Simulation summary

crystal & symmetry & theory & result \\
\hline
Ti3Mn2Cu & P4/mmm & r²SCAN & unscreened free-carrier plasma energy ħω_p 4.66 eV; unscreened plasma energy (minimum over polarisation directions) 3.77 eV; lowest plasmon frequency 15.79 eV; plasmonic quality factor −ε_1/ε_2 at 633 nm 0.05; solar absorptance α_s (opaque) 44 %; T_vis of a 10 nm film 33 % \\
Na2Pd3In & R-3m & r²SCAN & average volume of sodium atoms by Bader partitioning 9.3 Å^3; average volume of palladium atoms by Bader partitioning 24.8 Å^3; average volume of indium atoms by Bader partitioning 22.1 Å^3 \\